Simulation summary

Crystal	Functional	Remark	ΔH_298K for the reaction [kJ/mol]	Reaction entropy change at 298 K, 1 bar [J/(mol K)]
the gas-phase reaction Mo(NtBu)2H(StBu) → Mo(NtBu)2 + tBuSH	PBE0-D3(BJ)	not checked against measurements; a ground state's spin is unsure	293.1	198